Calculations on CSbSc3 in Pm-3m, No. 221 with r2SCAN, from the optical spectrum yield a plasma energy of the free electrons of 4.10 eV. Calculations on CdPtSn in F-43m, No. 216 with r²SCAN yield a share of sunlight that a flat surface absorbs of 26 %, a plasmonic quality −ε1/ε2 at 633 nm of 2.39, a reflectance at 633 nm of 81 %, a transmittance of daylight through a film 10 nm thick of 58 %, a contrast of the reflectance between polarisations at 633 nm of 0 points and a ratio of the second-greatest to the greatest of the three principal plasma energies of 1. Calculations on alpha-mercury diiodide in P42/nmc, No. 137 with r2SCAN+D4 yield a density of 6.09 g/cm³ and an energy above competing phases of -70 meV/atom. In the lab, it shows a density of 6.3 g/cm³ (α (red, tetragonal)). Calculations on SrCaAl4As4 in P-3m1 (temperature: 300, grain: 50) with Boltzmann equation in r2SCAN+rVV10 yield a mean lattice thermal conductivity at 300 K by the Boltzmann equation in r2SCAN of 10.63 W/(m K), a lattice thermal conductivity in its worst direction at 300 K by the Boltzmann equation in r2SCAN of 7.20 W/(m K), a ratio of the best direction's lattice thermal conductivity to the worst's at 300 K by the Boltzmann equation in r2SCAN of 1.71, a mean width of the phonons, as a share of their frequency, at 300 K by the Boltzmann equation in r2SCAN of 0.7 %, a share of the lattice thermal conductivity that is tunnelling between modes at 300 K by the Boltzmann equation in r2SCAN of 1 % and a lattice thermal conductivity in r2SCAN with dispersion forces at 300 K in grains of 50 nm of 5.2 W/(m K). Calculations on UO2F2 in R-3m with r2SCAN+rVV10 with independent particles and HSE06's gap, at 589 nm yield a birefringence at 589 nm, if that lies below the direct gap of 0.310 and a refractive index at 589 nm, if that lies below the direct gap of 1.70. Calculations on Al2MgS2Te2 in R-3m, No. 166 with r2SCAN+rVV10 yield a magnetic moment of 0.0 μB per atom. With PBEsol, we obtain for BH4Na2 in P21/m, No. 11 a resistivity at 300 K of a square wire 8 nm wide of 67.3 μΩ cm. Calculations on Br3Cl3Li4Na2 in P3m1, No. 156 with r²SCAN yield a static dielectric constant of 5. With r²SCAN, we obtain for Ga2Mg5Pb in I4/mcm, No. 140 a theoretical band gap of 0.0 eV. With r²SCAN, we obtain for BrCl2Na in R-3m, No. 166 a formation energy of -1.1 eV per atom. With r²SCAN, we obtain for H3HfTi in Cmmm, No. 65 a formation energy of -0.5 eV per atom. Calculations on GaCl (gallium(I) chloride) in Cmcm, No. 63 with r²SCAN yield a volume of 25 Å³ per atom. Calculations on BaPbS2 in Pm, No. 6 with r2SCAN+rVV10 yield a volume of 30 Å³ per atom. Calculations on PdZr2SeS3 in Pm with r²SCAN yield a theoretical band gap of 0.5 eV. Calculations on Cl4Mg5Na4Se5 in Pmmn, No. 59 with r²SCAN yield an electronic permittivity of 4.01, a lowest optical vibration at Γ of 22 cm⁻¹ and a highest vibration at Γ, with the longitudinal shift of 310 cm⁻¹. With r2SCAN, of the electrons alone, at long wavelengths, we obtain for O7SeTe2 in Pmn21, No. 31 a birefringence of 0.023 and a refractive index of 1.993. Calculations on P2SrZn2 in P-3m1, No. 164 with r²SCAN yield a share of the lattice thermal conductivity in r2SCAN at 300 K that is left in grains of 50 nm of 49 %. With r²SCAN, we obtain for BRh6Ti2 in Fm-3m, No. 225 a volume of 13 Å³ per atom. With r2SCAN, of the electrons alone, at long wavelengths, we obtain for CsF3H2 in C2, No. 5 a refractive index of 1.367 and a birefringence of 0.037. With PBEsol, we obtain for LuMgCo2B8 in Amm2 a mean linear thermal expansion at 300 K in the full quasi-harmonic approximation by PBEsol of 7.2 10⁻⁶/K and a share of the other modes' expansion at 300 K that stiffening modes cancel, by PBEsol of 0.0 %. Calculations on Li3Tl7 in P63mc, No. 186 with PBEsol, Reuss's bound at 300 K yield a Reuss bulk modulus at 300 K by PBEsol of 26.8 GPa. With r2SCAN+rVV10, we obtain for Br6Ca2Pb4Se3 in P-3m1, No. 164 an electron effective mass of 0.32 electron masses. Calculations on OsSSb in P21/c, No. 14 with r²SCAN yield a volume of 19 Å³ per atom. Calculations on ZrMoP in P-62m with PBEsol, at 300 K with vibrations yield a volume at 300 K with vibrations by PBEsol of 15.70 Å³ per atom. With r²SCAN, we obtain for ZnIn2Se2S2 in C2 an electron effective mass of 0.19 electron masses. With r²SCAN, we obtain for Li4NaSb in P6/mmm, No. 191 a formation energy of -0.4 eV per atom. Calculations on K2O7Zr3 in P21/m, No. 11 (gap: G0W0) with G₀W₀@r2SCAN yield a theoretical least direct gap by G0W0, before the exciton of 6.88 eV. With HSE06, we obtain for Ca3O4Pb in Pm-3m, No. 221 a formation energy of -2.4 eV per atom. With r²SCAN, we obtain for Cs2SrCdBr6 in P-3m1 a formation energy of -1.9 eV per atom. With PBEsol, we obtain for Ga2Mg2Sr in I4/mmm, No. 139 a formation energy of -0.3 eV per atom. With r²SCAN, we obtain for Al4S4Sn in Pa-3, No. 205 a magnetic moment of 0.0 μB per atom. Calculations on TaTc6Ga in I4/mmm with r²SCAN yield a volume of 15 Å³ per atom.